Compound	Space group	System	Theory	Remark	Surface energy [J/m²]	measured
Sn4Sb	P-3m1	(0001) surface	r²SCAN	-	0.12	-
monoclinic FeRuTe2Se2	Pm, No. 6	(10-2) surface, no spin	r2SCAN+rVV10	may be polar	1.19	-
Ba3La2Te10	I4/mmm	(116) surface	r2SCAN+rVV10	-	0.48	-
Ba4PdSb2	I-42d	(103) surface	r2SCAN+rVV10	-	0.64	-
Sc$_2$InS$_4$	C2/m, No. 12	(100) surface	r²SCAN	-	0.46	-
Sc$_2$Ge$_2$O$_7$ (scandium pyrogermanate)	P4$_3$2$_1$2, No. 96	(101) surface	r2SCAN+rVV10	-	1.41	-
CsCuGeTe$_3$	P4cc, No. 103	(210) surface	r²SCAN	-	0.18	-
CuCo$_2$O$_4$ (copper cobaltite)	I4$_1$/amd, No. 141	(103) surface	r²SCAN	may be polar	1.56	-
SbTe$_2$	P$\bar{3}$m1, No. 164	(10$\bar{1}$1) surface	r2SCAN+rVV10	perhaps lowered by a distortion	0.25	-
Sr$_4$Ga$_8$Ge$_{15}$	R3, No. 146	(21$\bar{3}$1) surface	r2SCAN+rVV10	perhaps lowered by a distortion	0.98	-
ZnBe$_3$Se$_4$	P$\bar{4}$3m, No. 215	(110) surface	r²SCAN	-	0.50	-
BaYAlTiO6	Pc	(111) surface	r²SCAN	-	1.22	-
rhombohedral BiAlO3	R3c	(10-14) surface	r²SCAN	-	1.20	-
Zr$_8$Re	R$\bar{3}$, No. 148	(22$\bar{4}$3) surface	r²SCAN	-	1.74	-
cubic perovskite SrTaO$_3$	Pm$\bar{3}$m, No. 221	(221) surface	r²SCAN	-	1.26	-
LiMg$_2$Nb$_3$B$_{12}$	P6/mmm, No. 191	(0001) surface	r²SCAN	-	1.49	-
Li2BeNb4O8	R-3m	(0001) surface	r²SCAN	-	1.01	-
Pt$_2$Ag$_5$H$_4$	P4/mmm, No. 123	(001) surface	r2SCAN+D4	-	0.22	-
MgMo$_2$S$_4$	P$\bar{1}$, No. 2	(101) surface	r²SCAN	-	0.45	-
PtGe2	Pnnm	(011) surface	r²SCAN	-	0.96	-
K2WOF6	Cm	(010) surface	r2SCAN+U+rVV10	-	0.31	-
ordered ZnGe$_{0.5}$Si$_{0.5}$Sb$_2$	I$\bar{4}$, No. 82	(100) surface	r²SCAN	-	0.61	-
K$_2$HfReO$_6$	P$\bar{6}$m2, No. 187	(11$\bar{2}$1) surface	r2SCAN+rVV10	may be polar	0.83	-
Li$_2$PdSi	R$\bar{3}$m, No. 166	(0001) surface	r²SCAN	-	0.54	-
KMoOCl2F3	P-1	(10-2) surface	r2SCAN+rVV10	-	0.16	-
Sc$_4$TiO$_8$	Amm2, No. 38	(011) surface	r²SCAN	-	0.90	-
RhPdP	F$\bar{4}$3m, No. 216	(331) surface	GGA-PBEsol	-	1.32	-
Sr$_2$Bi$_2$ZnTi$_3$O$_{12}$	C2, No. 5	(110) surface	r²SCAN	-	0.97	-
tetragonal tantalum	P4$_2$/mnm, No. 136	(201) surface	r²SCAN	-	2.83	Ta (Im-3m): mean surface energy = 2.5 J/m² (solid at melting point)
LaAgTi$_2$O$_6$	Pc, No. 7	(102) surface	r²SCAN	-	1.09	-
Bi2PTe3IBr2	Cm	(010) surface	r2SCAN+rVV10	-	0.46	-
AgAuInGaTe3Se	P1	(10-1) surface	r²SCAN	-	0.23	-